First-principles data

hydroxylated m-HfO₂(1̄11) with terminal and bridging OH coverages of 2.3 and 2.3 nm⁻², surface Hf atom (bonded to 6 O, and to O of the adsorbate; 1.6 Å below the adsorbate-free surface's top heavy atom) beside the adsorbed product of the step O-H* + Hf(MeCp)2Me(OMe) → O-Hf(MeCp)Me(OMe)* + MeCpH, 0.76 nm⁻² coverage | HSE06 ΔSCF on r2SCAN+rVV10 geometries (remark: its lab check passed, but had no case like this; the product may have lower forms; less sure for a transition metal in a compound) | core-level Hf 4f7/2 binding-energy shift (relative to the substrate's own line): 0.17 eV